Calculated properties

r2SCAN+rVV10 predicts that ZnGeSe2 [R3m] has a conduction-band density-of-states effective mass of 1.8 m_0, an effective density of states at the conduction band edge at 300 K of 6e+19 cm⁻³, an energy of the next conduction band above the lowest one of 1.06 eV, a hole effective mass m_p* of 0.68 m_0, a hole density-of-states effective mass of 2.2 m_0 and a valence band effective density of states N_v at 300 K of 8e+19 cm⁻³.